Computed values

formula, space group, case, theory, remark, result
K2HgTiO4, "Pnma, No. 62", -, HSE06+D3, -, atomic volume 16.4 Å^3/atom
CsCuScTe3(130) surface, "Cmcm, No. 63", -, r2SCAN+rVV10, -, surface energy 0.40 J/m^2
Li2Zn2InGaP4, Pmm2, -, DFT (r2SCAN), -, crystal density 4.07 g/cm³; E_hull (compound itself excluded from the hull) 36 meV per atom; cohesive energy per atom 3.03 eV per atom
Ba3BN3, P63/m, -, DFT (r2SCAN), -, crystal density 5.10 g/cm³; E_hull (compound itself excluded from the hull) 147 meV per atom; cohesive energy per atom 4.67 eV per atom
In2Al3BiSb4, "R3m, No. 160", -, HSE06+D3, -, calculated minimum direct energy gap 1.09 eV; crystal density 5.45 g/cm³; E_hull (compound itself excluded from the hull) 46 meV per atom
Sn3TeS5, "I2_12_12_1, No. 24", -, r2SCAN+rVV10, -, formation enthalpy -0.36 eV per atom
Sr3GeO, Pnma, (010) surface, r2SCAN+rVV10, may be polar, surface energy 1.00 J/m^2
La2Y, "Cmcm, No. 63", -, DFT (r2SCAN), -, total magnetic moment per atom 0.00 μB/atom
ZrTeSe2, Pm, -, hybrid DFT (HSE06), -, "smallest vertical energy difference, up to 5 eV, between the electron band and the next band near the conduction band edge in HSE06 0.12 eV; HSE06 max(⟨m_e*⟩, ⟨m_h*⟩) 0.54 mₑ; e–h direction contrast at the HSE06 level 99.9"
La4O2NTe2F, C222, -, DFT (r2SCAN), -, calculated minimum direct energy gap 2.51 eV
LaHfTaO6, P312, -, r2SCANh, -, formation enthalpy -3.59 eV per atom
Ba2RuO5, "I4mm, No. 107", temperature: 300, Boltzmann equation in the hybrid HSE06, -, "average κ_L at room temperature (HSE06, BTE) 1.46 W m⁻¹ K⁻¹; κ_L along the lowest-κ direction at room temperature (HSE06, BTE) 1.36 W m⁻¹ K⁻¹; HSE06 Boltzmann-transport lattice thermal conductivity anisotropy (highest/lowest direction) at room temperature 1.11; phonon ⟨Γ/ω⟩ at room temperature (HSE06, BTE) 5.32 %; proportion of lattice thermal conductivity due to interband phonon tunnelling at room temperature (Boltzmann transport, HSE06) 13.17 %"